Within PBEsol on HSE06 geometries, an Y_Si center in beta-trisilicon tetranitride (charge +1, spin 1, about Cs symmetry, nucleus: N with 2 Si at 1.78 Å, with the most spin) is found to have an a_iso(¹⁴N) of 26.7 MHz, a nitrogen-14 anisotropic hyperfine parameter (A∥ − a)/2 of -15.4 MHz, a CQ(¹⁴N) of -2.29 MHz and a spin density integrated over the atom's Voronoi cell of 1.231 electrons.